Calculated properties

Crystal	Space group	Case	Method	Remark	Result	experimental value
CuBa2O2Se	P4/mmm	-	r2SCAN meta-GGA	-	calculated band gap 0.00 eV	-
InCuAuY	Imm2	-	HSE06 hybrid DFT	-	volume 19.8 Å³/atom	-
Cd2YSbO6	R3	-	DFT (PBEsol)	-	static permittivity 16.5	-
B19 RhMo	-	-1.2% uniaxial deformation along [010]	HISS	-	calculated band gap 0.00 eV	unstrained RhMo (phase not stated): band gap = 0 eV (a metal, no gap)
TiNbRu2	P4/mmm	+1.2% shear strain between [100] and [001]	OFR2	-	density of states within about 0.2 eV of the Fermi level 1.017 states/eV per atom; mean Fermi velocity 3.180 10⁵ m/s; energy relative to the unstrained cell 0.600 meV/atom; shear stress 1.046 GPa	-
RbScO2	P4/nmm	at 3 GPa	DD-RSH-CAM	-	calculated smallest direct gap 7.185 eV	-
Ti4C3	Cmmm	-	r2SCAN meta-GGA	-	electron-phonon coupling constant λ 0.323; electrons' mean free path at 300 K 6.907 nm	-
BaFe2SbAs	I4mm	-	r2SCAN meta-GGA	doubtful: the cells may be in different spin or electronic states, so their differences needn't come from the stated change	volume 21.4 Å³/atom	-
Cu2SrMg	P63/mmc	-	DFT (PBEsol)	-	phonon-limited resistivity at 300 K 10.6 μΩ cm	-
In2Na2S3Se	C2	-	r2SCAN meta-GGA	-	mean electron mass 0.28 m_e	-
Al6Fe3Ti2Hf	Imm2	-	PET-OMat-S (machine-learned potential)	-	energy of formation -0.34 eV/atom	-
AlIrMo3Ti3	R3	-	HSE06 hybrid DFT	-	volume 15.2 Å³/atom	-
Co2YMg2	I4/mmm	-	r2SCAN+SOC	-	net moment 0.52 μB/atom	-
WSr2O5	C2/c	biaxially strained by +2.4% in the (001) plane	HSE06 hybrid DFT	-	volume 15.3 Å³/atom	-
Ca6InGaO2	Fm-3m	-	DFT (PBEsol)	-	lowest optical phonon at the zone centre (negative if imaginary) 39.18 cm⁻¹	-
PbBaFr2F6	R3	-	DFT (PBEsol)	-	bulk modulus 36 GPa	-
MgBa2SeO6	Fm-3m	-	DFT (PBEsol)	-	lowest optical phonon at the zone centre (negative if imaginary) 134.6 cm⁻¹; birefringence (extraordinary less ordinary index) 0.000	-
Pb3Be2S5	R-3m	-	rev-vdW-DF2	-	density of states within about 0.2 eV of the Fermi level 0.088 states/eV per atom	-
Cu2Y2Zn2As3P	Cm	-	PET-MAD-S 1.6 (machine-learned potential)	without LO-TO splitting	top optical phonon 284 cm-1	-
Cr5S4	I4/m	on the lattice of V5S4	DFT-LDA	-	net moment 0.47 μB/atom	-
stannite-type ZnCu2GeSe4	-	-	BEEF-vdW	-	lowest optical phonon at the zone centre (negative if imaginary) 50.97 cm⁻¹	-
IrSc4	P-1	-	vdW-DF3-opt1	-	volume 20.7 Å³/atom	-
Nb2SrSi2C	P4/mmm	-	DFT (PBEsol)	-	lowest optical phonon at the zone centre (negative if imaginary) 130.8 cm⁻¹	-
RhTeS2	C2/m	-	PET-OMat-S (machine-learned potential)	without LO-TO splitting	top optical phonon 341 cm-1	-